NaLi3(NH2)4 in I-4 was studied in r²SCAN, where its powder SHG coefficient equals 0.17 pm/V, its maximum second-order NLO coefficient d for co-polarized fundamental and SH waves equals 0.23 pm/V and its Miller coefficient equals 0.052 pm/V.